First-principles data

Within rev-vdW-DF2, Ru(CH2CHCHCH2)(PhEt) adsorbed on Ru(0001) precovered with 0.6 PhEt per nm² (1.59 nm² cell, PhEt: ethylbenzene) is found to have a minimum Ru(ads)-Ru(surf) bond distance of 2.47 Å, a nearest-neighbour C_ads–Ru_surf distance of 2.14 Å, a longest intra-adsorbate Ru-C bond length of 2.27 Å and a r<sub>max</sub>(C–C), adsorbate-internal bonds of 1.52 Å.